DFT results

formula	symmetry	case	functional	remark	result
protolytic elimination of HCl from Rh(NH2)Cl2 + NH3 to form Rh(NH2)2Cl in the gas phase	-	-	ωB97X-D3(BJ)	-	Rh-N distance (new bond, first product) 1.80 Å; Mayer bond order (MBO) of the newly formed Rh–N bond in the first product 1.17; Hirshfeld charge of Rh in the first product 0.37 e; new H–Cl bond length in the second product 1.28 Å; Mayer bond order of the new H-Cl bond in the second product 0.99
alpha-Al2O3	R-3c	Sc on Al's site, charge +1, spin 1/2, about C1 symmetry, nucleus: O with 4 Al at 1.89 to 2.07 Å, 2.39 Å from the atom with the most spin	r²SCAN on HSE06 geometries	in a test radical the isotropic part was over 25% off the all-electron value	isotropic hyperfine parameter a for ¹⁷O -40.8 MHz; A_dip(¹⁷O) (A∥ = A_iso + 2A_dip) -43.6 MHz
a-In-Ga-O (cation ratio In:Ga = 1:5)	-	O atom (bonded to 3 Ga; 2.46 Å from the defect) at interstitial H (charge +1; as a hydroxyl; nearest metals Ga at 2.4 Å, Ga at 2.5 Å, Ga at 2.6 Å, Ga at 3.0 Å and Ga at 3.4 Å)	DFT-r2SCAN	not checked against measurements; a learned potential made the glass; without the cell's charged background, about 0.2 eV higher per unit of positive charge; with the core hole its sign may differ	initial-state O 1s core-level binding energy shift relative to the O average in the defect-free film 0.54 eV; O 1s binding energy shift in the initial-state approximation, relative to the same atom without the defect 0.15 eV
lone In adatom on free-standing Cairo-pentagonal monolayer PdSe2	-	-	r²SCAN+rVV10	not checked against measurements	binding energy of the free neutral atom to the sheet (positive if bound) 2.03 eV
Ni in place of one Mo atom in the top plane of the Mo(100) surface	-	-	rev-vdW-DF2	this method missed its lab check on pure metals	substitutional formation energy referenced to ferromagnetic solid Ni and to solid Mo -0.79 eV
bare Co(0001)	-	ordered monolayer of the thiol C18H38S (R-SH → RS* + ½ H2, R = octadecyl), 4.76 molecules per nm², 1 per cell	optB88-vdW on rev-vdW-DF2 geometries	not checked against measurements; uncertain by about 0.2 μB	coating-induced spin moment change of the ferromagnetic slab -0.7 μB per molecule
NiAl(110)/SiO2(0001) coincidence interface (α-quartz, O-terminated), Co on Al site	-	areal solute density 1/1.74 nm⁻², commensurate 15:8 surface cells, θ = 30°, ε(SiO2) = 2.9%, 0.8%	DFT-PBEsol	not checked against measurements; an idealized interface, with no sites tried inside the SiO2; the partner has distorted	energy of the solute at its most stable segregation site minus that on a substitutional site in bulk NiAl -0.27 eV
scission of the In-O linkage in In(OH)2(H2O)-OZn(OH)(H2O)2, a cluster model for an oxide containing In, Ga, Zn or Sn such as IGZO or ITO, by HCl in water	-	microsolvated by 3 additional waters, etchant at 1 mol L⁻¹ with its components already associated, alternative to the lowest-energy path found, new group first adds to the metal	LC-ωPBE-D3(BJ)/SMD//B3LYP-D4	this method missed its lab check; the metal has fewer neighbors than in many solids, so may react far more easily than its film; the metal may hold too few waters; ωB97M-V's barriers on metals are below measured ones; forms with a further bridge, which can be much lower, were left out	Δ‡G at 25 °C (greatest increase from the reactants or any preceding local minimum) 32.6 kJ mol⁻¹